{"compound": "trigonal ordered Ge₀.₂₅Si₀.₇₅O₂", "space_group": "P312, trigonal", "system": "ordered P312 structure with 50% unlike-atom pairs", "method": "PBE", "remark": "doubtful: it includes the strain energy of another functional's geometry", "energy relative to the ordered P3 structure [meV atom⁻¹]": 0.079}